First-principles data

## polar orthorhombic (Pca21) ZrO2 with Tb on 18.8% of the cation sites and compensating vacancies on 4.69% of the O sites, stress-free, one quasi-random Zr26Tb6O61 cell
r2SCAN+rVV10 results
remark: not checked against measurements; the polar phase is strongly distorted; a more distorted form of the stress-free polar phase is lower
ε_∞ (mean): 4.84

## m-phase ZrO2 (P21/c) containing magnesium at 6.25% and tantalum at 12.5% of all cations, fully relaxed, single Zr26Ta4Mg2O64 SQS
r2SCAN results
remark: not checked against measurements
ε_∞ (mean): 4.84

## t-phase ZrO2 (space group P42/nmc) with 6.25 cation% Mg and 12.5 cation% Nb, fully relaxed, single Zr26Nb4Mg2O64 SQS
PBEsol results
remark: not checked against measurements
ε_∞ (mean): 5.65

## tetragonal (P42/nmc) HfO2 with Eu on 18.8% of the cation sites and compensating vacancies on 4.69% of the O sites, stress-free, one quasi-random Hf26Eu6O61 cell
LDA results
remark: not checked against measurements; the tetragonal cell is distorted, and is tetragonal only on average; nearer to cubic than to tetragonal
ε_∞ (mean): 5.03

## monoclinic ZrO2 (space group P21/c) with cerium at a cation fraction of 12.5% filling one adjacent cation plane after another, the planes being normal to the polar phase's a axis, unstrained Zr28Ce4O64 supercell
r2SCAN results
remark: not checked against measurements
ε_∞ (mean): 5.08

## HfO2:(Y,H) in the polar Pca2₁ phase, 6.25% cation-site Y and 3.12% anion-site H, fully relaxed, single Hf30Y2O62H2 SQS
r2SCAN+rVV10 results
remark: not checked against measurements
ε_∞ (mean): 4.70

## monoclinic (P21/c) HfO2 with Al on 12.5% of the cation sites and W on 6.25% of the cation sites, stress-free, one quasi-random Hf26Al4W2O64 cell
LDA results
remark: not checked against measurements
ε_∞ (mean): 5.00

## t-phase HfO2 (P42/nmc) with 6.25% Ba (cation-site basis) and 3.12% compensating O vacancies (O-site basis), film constrained in plane to the (111) net of the polar phase, biaxially strained by 0%, own lowest-energy orientation, alloy modeled by one Hf30Ba2O62 SQS
r2SCAN+rVV10 results
remark: not checked against measurements; the tetragonal cell is distorted, and is tetragonal only on average
ε_∞ (mean): 4.67

## aluminum-doped Hf0.75Zr0.25O2 in the polar Pca2_1 phase, Al on 6.25% of cation sites with compensating V_O on 1.56% of O sites, fully relaxed, single Hf23Zr7Al2O63 SQS
LDA results
remark: not checked against measurements
ε_∞ (mean): 5.13

## N-doped tetragonal (P42/nmc) Hf0.5Zr0.5O2 with N on 3.12% of anion sites and charge-compensating O vacancies on 1.56% of O sites, film constrained in plane to the (111) net of the polar phase, biaxially strained by 0%, own lowest-energy orientation, alloy modeled by one Hf16Zr16O61N2 SQS
r2SCAN results
remark: not checked against measurements; the tetragonal cell is distorted, and is tetragonal only on average
ε_∞ (mean): 4.98

## monoclinic (P21/c) ZrO2 with Al on 12.5% of the cation sites and compensating vacancies on 3.12% of the O sites, with the dopants clustered on neighbouring sites, unstrained Zr28Al4O62 supercell
LDA results
remark: not checked against measurements
ε_∞ (mean): 5.04

## Al- and W-codoped o-HfO2 (Pca2₁), Al at 6.25% and W at 3.12% of the cation sublattice, fully relaxed, single Hf29Al2WO64 SQS
r2SCAN+rVV10 results
remark: not checked against measurements
ε_∞ (mean): 4.74

## La,H-codoped monoclinic Hf0.5Zr0.5O2 (P21/c) with La on 6.25% of cation sites and H on 3.12% of anion sites, fully relaxed, single Hf15Zr15La2O62H2 SQS
HSE06 results
remark: not checked against measurements
ε_∞ (mean): 4.40

## t-phase Hf0.75Zr0.25O2 (P42/nmc) with 3.12% Ca (cation-site basis) and 1.56% compensating O vacancies (O-site basis), fully relaxed, single Hf23Zr8CaO63 SQS
r2SCAN results
remark: not checked against measurements
ε_∞ (mean): 4.76

## Hf0.75Zr0.25O2:Si (Pca2₁, Si on 6.25% of cation sites), fully relaxed, single Hf23Zr7Si2O64 SQS
HSE06 results
remark: not checked against measurements
ε_∞ (mean): 4.39

## polar orthorhombic (Pca21) ZrO2 with Ge on 3.12% of the cation sites and Sn on 3.12% of the cation sites, stress-free, one quasi-random Zr30GeSnO64 cell
PBEsol results
remark: not checked against measurements
ε_∞ (mean): 5.48

## tetragonal (P42/nmc) Hf0.5Zr0.5O2 with Si on 6.25% of the cation sites and Ce on 6.25% of the cation sites, stress-free, one quasi-random Hf14Zr14Si2Ce2O64 cell
HSE06 results
remark: not checked against measurements; the tetragonal cell is distorted, and is tetragonal only on average; the cell is held, and may deform if free
ε_∞ (mean): 4.53

## t-phase ZrO2 (P42/nmc) with 12.5% Tb (cation-site basis) and 3.12% compensating O vacancies (O-site basis), fully relaxed, single Zr28Tb4O62 SQS
r2SCAN results
remark: not checked against measurements; the tetragonal cell is distorted, and is tetragonal only on average
ε_∞ (mean): 4.94

## tetragonal P42/nmc phase of HfO2 with La (12.5% of cation sites) and Si (6.25% of cation sites), charge-balanced by vacancies on 3.12% of the O sublattice, fully relaxed, single Hf26La4Si2O62 SQS
HSE06 results
remark: not checked against measurements; the tetragonal cell is distorted, and is tetragonal only on average
ε_∞ (mean): 4.24

## t-phase Hf0.5Zr0.5O2 (P42/nmc) with 6.25% Ag (cation-site basis) and 4.69% compensating O vacancies (O-site basis), fully relaxed, single Hf15Zr15Ag2O61 SQS
r2SCAN results
remark: not checked against measurements; the tetragonal cell is distorted, and is tetragonal only on average
ε_∞ (mean): 4.83

## monoclinic P21/c Hf0.5Zr0.5O2 with 6.25% cation-site K doping and 4.69% of O sites vacant for charge compensation, fully relaxed, single Hf15Zr15K2O61 SQS
HSE06 results
remark: not checked against measurements
ε_∞ (mean): 4.24

## Hf0.5Zr0.5O2:(Al,H) in the polar Pca2₁ phase, 3.12% cation-site Al and 1.56% anion-site H, fully relaxed, single Zr16Hf15AlO63H SQS
PBEsol results
remark: not checked against measurements
ε_∞ (mean): 5.31

## t-phase Hf0.5Zr0.5O2 (space group P42/nmc) with 3.12 cation% Al and 3.12 cation% P, fully relaxed, single Hf15Zr15AlPO64 SQS
r2SCAN results
remark: not checked against measurements; the tetragonal cell is distorted, and is tetragonal only on average; the cell is held, and may deform if free
ε_∞ (mean): 4.78

## t-phase HfO2 (P42/nmc) with 12.5% Y (cation-site basis) and 3.12% compensating O vacancies (O-site basis), film constrained in plane to the (111) net of the polar phase, biaxially strained by -2%, own lowest-energy orientation, alloy modeled by one Hf28Y4O62 SQS
LDA results
remark: not checked against measurements; the tetragonal cell is distorted, and is tetragonal only on average
ε_∞ (mean): 5.06